First-principles data

## NbAs2(001) (C2/m)/KO(111) (Cmce)
r2SCAN+rVV10 results
remark: this method failed a lab check: work of separation
work of separation W_sep: 0.56 J m⁻²

## Ni3Si(111) (Pm-3m)/K(111) (Im-3m)
r2SCAN+rVV10 results
work of separation W_sep: 1.29 J m⁻²
smallest cross-interface atomic separation: 2.88 Å
work function of the film minus that of the substrate: 2.91 eV

## Si3N4(10-10) (P31c)/AlAs(110) (F-43m)
r2SCAN+rVV10 results
work of separation W_sep: 2.17 J m⁻²
smallest cross-interface atomic separation: 1.86 Å
dipole-induced potential shift at the interface: 1.58 eV

## TaC(100) (Fm-3m)/YH2(111) (Fm-3m)
r2SCAN+rVV10 results
work of separation W_sep: 2.07 J m⁻²
smallest cross-interface atomic separation: 2.02 Å
work function of the film minus that of the substrate: 0.74 eV